First-principles data

amorphous InGaZnO_x (In/Ga/Zn molar ratio 4/1/1), O atom (bonded to 2 In and 2 Zn; to 2 In, 1 Ga and 1 Zn without the defect; 3.09 Å from the defect) at interstitial H (charge -1; as H on metal; nearest metals In at 1.8 Å, In at 2.5 Å, In at 2.9 Å, Zn at 3.3 Å and Zn at 3.5 Å) by r2SCAN (remark: such values missed their lab check; a learned potential made the glass; usually not the lowest form at this charge; includes a lasting rearrangement of the glass) -> ¹⁷O QCC (C_Q) -2.67 MHz, quadrupole asymmetry parameter η 0.86
a-InGaZnO₄, Zn atom (neighbours O at 2.09, 2.11, 2.11 and 2.28 Å; H at 1.61 Å; nearest metal Zn at 2.75 Å; 1.61 Å from the defect) at interstitial H (charge -1; as H on metal; nearest metals Zn at 1.6 Å, Zn at 1.8 Å, In at 2.7 Å, In at 2.7 Å and Zn at 3.2 Å) by r2SCAN ΔSCF (remark: not checked against measurements; a learned potential made the glass; usually not the lowest form at this charge; includes a lasting rearrangement of the glass; without the cell's charged background, about 0.2 eV higher per unit of positive charge) -> Zn 2p chemical shift in binding energy, referenced to the average of all Zn sites in the defect-free film 0.13 eV
the gas-phase dissociative ionization e⁻ + AsI3 → AsI2 + I⁺ + 2 e⁻ by PBE0-D3(BJ)//ωB97X-D3(BJ) (remark: not checked against measurements) -> thermochemical reaction threshold ΔE(0 K) 12.28 eV
O at the coincidence boundary between Ir (111) and Ti (0001), most stable site, solute coverage 1 per 1.02 nm², surface-cell ratio 16:13, rotation angle 13.9°, Ti strain 2.7% and 2.7% by r2SCAN (remark: an idealized interface, with no sites tried inside the Ti; the interface's composition is only metastable; a lower structure may exist; a lower, rearranged form isn't counted) -> nearest Ti neighbour distance from the O solute 1.89 Å, O solute Voronoi volume 11.0 Å3
cubic C [#227], decohesion between adjacent (100) planes, reconstructed surfaces, 2.52 Å × 5.03 Å periodic cell, split where the atomic layer spacing is 0.89 Å by PBEsol on rescaled r2SCAN geometries (remark: not checked against measurements; may be of another magnetic state) -> relaxed work of separation W_sep for the lowest-energy structure found with r2SCAN (both surfaces combined) 10.26 J/m^2
Ni(Me-amd) adsorbed on Al/Ni-terminated NiAl(110) precovered with 5.3 Al(CH3) per nm², 0.94 nm² cell, Me-amd: N,N'-dimethylacetamidinate by RPBE//rev-vdW-DF2 (remark: the same calculation in rev-vdW-DF2 missed its lab check on clean surfaces; an adsorbed state may be short-lived) -> formation energy ΔE_f with respect to solid nickel and gaseous CH₄, NH₃ and H₂ 7.26 eV, ΔE_ads relative to the clean surface (positive = weaker adsorption) 1.72 eV
the reaction MoI4* + H* → MoI3* + HI* on Si-terminated Mo5Si3(110) by rev-vdW-DF2 (remark: this method puts whole depositions too far uphill) -> reaction energy with each species adsorbed separately -0.37 eV
a stack of pseudomorphic Al0.25Ga0.75N on GaN(0001), interface 2, the N face, (000-1), of GaN against Al0.25Ga0.75N by HISS (remark: the alloy is an ordered stand-in; not checked against measurements) -> conduction band offset (CBM of Al0.25Ga0.75N less that of GaN) 0.30 eV